DFT results

| compound | space group | system | functional | remark | ionization energy [eV] | lab value |
|---|---|---|---|---|---|---|
| (100)-oriented orthorhombic H2INa3 surface | Immm, orthorhombic | t_film = 8.6 Å | TASK | - | 5.1 | - |
| (11-20)-oriented trigonal BaMnP2Se8 surface | P-3, trigonal | t_film = 9.1 Å | r²SCAN | - | 5.5 | - |
| SnHgS2 | P-3m1 | (11-20) surface, 3.6 Å film | r²SCAN | - | 5.2 | - |
| (100)-oriented tetragonal Cl4HNa5 surface | I4/mmm, tetragonal | t_film = 5.9 Å | WC | - | 4.4 | - |
| orthorhombic S3SeSnZr | Pmn2_1, orthorhombic | atomically thin sheet, layer count 1 | HSE06+D3 | doubtful | 6.9 | - |
| monoclinic ordered BiSbSe1.5Te1.5 | P2/m, monoclinic | atomically thin sheet, 2-layer slab | rVV10 | - | 5.3 | - |
| (11-20)-oriented rhombohedral AgOSeY surface | R-3m, rhombohedral | t_film = 9.9 Å | HISS | - | 5.8 | - |
| (100)-oriented tetragonal AuBr4Fr5 surface | I4/mmm, tetragonal | t_film = 7.8 Å | HISS | - | 4.4 | - |
| (001)-oriented tetragonal Cl4KTl surface | I4_1/a, tetragonal | t_film = 7.5 Å | r²SCAN | - | 8.0 | - |
| orthorhombic cadmium selenide (CdSe) | Pmmn, orthorhombic | (100) surface, t_film = 6.5 Å | HSE06 | - | 6.3 | CdSe (phase not stated): ionisation energy 6.62 eV (photothreshold) |
| P | P-3m1 | sheet, 1 layer | rev-vdW-DF2 | - | 6.4 | - |
| tetragonal thorium tetrachloride (ThCl4) | I4_1/a, tetragonal | (100) surface, t_film = 12.9 Å | r²SCAN+D4 | - | 8.6 | - |
| orthorhombic MoSSe | Pmmn, orthorhombic | atomically thin sheet, 4-layer slab | rVV10 | - | 5.3 | - |
| tetragonal BaO2 | I4/mmm | (100) surface, 9.4 Å film | HSE06 | - | 4.1 | - |
| (100)-oriented orthorhombic CFLaN2 surface | Cmcm, orthorhombic | t_film = 3.8 Å | optPBE-vdW | - | 6.5 | - |
| rhombohedral zinc selenide (ZnSe) | R3m, rhombohedral | (11-20) surface, t_film = 8.0 Å | HSE06 | - | 6.5 | ZnSe (F-43m): ionisation energy 6.82 eV (vacuum-cleaved surface) |
| triclinic GaS2 | P-1, triclinic | atomically thin sheet, 2-layer slab | rVV10 | - | 5.3 | - |
| anatase TiO2 | I41/amd | (110) surface, 4.0 Å film | PBEsol | - | 6.0 | TiO2 (anatase, I41/amd): ionisation energy 7.3 eV (valence band maximum relative to vacuum) |
| (110)-oriented orthorhombic Cu2MgSe4Sn surface | Pmn2_1, orthorhombic | t_film = 10.6 Å | optB88-vdW | - | 4.9 | - |
| tetragonal germanium (Ge) | P4_32_12, tetragonal | (100) surface, film thickness: 14.8 Å, termination: H | rMS-RPBEl | - | 4.8 | - |
| ScBiS2 | C2/c | (010) surface, 5.5 Å film | r²SCAN | - | 4.7 | - |
| (110)-oriented cubic AgCl6Rb2Rh surface | Fm-3m, cubic | t_film = 7.0 Å | HSE06 | - | 7.0 | - |
| Na2AgAsS4 | I-4 | (100) surface, 7.0 Å film | PBEsol | - | 5.8 | - |
| (10-11)-oriented trigonal Be2MgN2 surface | P-3m1, trigonal | t_film = 6.8 Å | HSE06 | - | 4.8 | - |